With HSE06+D3(BJ), we obtain for an interstitial H atom close to the interface of amorphous HfO2 with single-layer WS2 (4.3 Å into the amorphous HfO2 from interface 1, bonded to 1 Hf + 1 O at charge +1, bonded to 2 Hf at charge -1) (remark: one site in one model; shallow levels aren't counted) a stable charge across the gap of monolayer WS2 of 1 e.